{"formula": "H-terminated Si(111) (one H per surface Si atom)", "case": "etch step (*Si)3Si• + CF4(g) → (*Si)3SiF + CF3(g) (the dangling bond taking F from CF4), cell area 1.15 nm²", "xc": "RPBE//r²SCAN+rVV10", "remark": "not checked against measurements", "ΔE_ads prior to reaction (< 0 when bound) [eV]": 0.08, "ΔE_rxn with reactants and products at infinite separation [eV]": -0.30, "final-state energy relative to the separated reactants (products still adsorbed) [eV]": -0.18, "desorption energy E_des of the volatile product [eV]": -0.12}
{"formula": "alpha-cristobalite SiO2 (101) surface, single silanol coverage 4.9 /nm²", "case": "reaction O-MoOCl3* + H2S → O-MoOCl2(SH)* + HCl (co-reactant's ligand exchange; following O-H* + MoOCl4 → O-MoOCl3* + HCl; the grafted Mo is bonded to one O of the surface), 1.63 nm² supercell", "xc": "RPBE//r²SCAN+rVV10", "remark": "not checked against measurements", "adsorption energy of the reactant before it reacts (negative values mean binding) [eV]": -0.12, "energy of the separated products relative to the separated reactants [eV]": 0.20, "reaction energy at the most stable site found, from separated reactants to separated products [eV]": 0.18, "reaction energy excluding product desorption (separated reactants to adsorbed products) [eV]": 0.08, "energy of desorption of the gaseous product [eV]": 0.13}